Mo$_{4}$TaTi (Cmmm)
functional: HSE
average volume per atom: 15.8 Å^3/atom

Bi$_{2}$Mg$_{2}$LiK (P4mm)
functional: WC
calculated band gap E$_{g}$: 0.37 eV

CaBaF$_{4}$ (Cmcm)
functional: r²SCAN
enthalpy of formation: -4.10 eV per atom

AuCd2GaTe4 (I-42m)
functional: optB88-vdW
average volume per atom: 33.4 Å^3/atom

diamond (C), ε$_{biax}$ = -1.5% in the (110) plane
functional: r²SCAN
crystal density: 3.637 g/cm^3
mean NN distance: 1.519 Å
minimum first-shell distance around C: 1.519 Å
longest center-to-vertex distance in the C coordination polyhedron: 1.535 Å
lattice strain perpendicular to the (110) planes: 0.206 %
experiment: unstrained C (diamond, Fd-3m): density = 3513 kg/m³ (293 K)

VMoS$_{2}$Se$_{2}$ (P$\bar{6}$m2)
functional: rVV10
average volume per atom: 19.5 Å^3/atom

CdAg$_{2}$SiS$_{4}$ (Pmn2$_{1}$)
functional: DFT-LDA
hole conductivity effective mass (directional harmonic mean): 0.877 m_e

Rb4H2O2BrCl (Pm)
functional: vdW-DF-C09
average volume per atom: 24.2 Å^3/atom